Simulation summary

When ReW₂MoTe₈ (space group Pm) is calculated with r²SCAN+rVV10 (remark: doubtful: it includes the strain energy of another functional's geometry), the ΔH_mix relative to W₃MoTe₈ (Pm) and Re₃MoTe₈ (Pm) is -1.798 meV/atom.